- MgRu2Sb in Fm-3m, metal: Mg: r²SCAN reduction limit against Mg 0.20 V, capacity for Mg of the first step of reduction 77 mAh/g, oxidation limit against Mg 0.33 V, capacity for Mg of the first step of oxidation 154 mAh/g